DFT results

At the TPSS level, InGa3Al2P6 (space group P3m1, trigonal) shows a mean electron mass of 0.18 electron masses.